Formula; Theory; Remark; DC dielectric constant
amorphous As23Se61Te16; r2SCAN; a learned potential made the glass; 13.751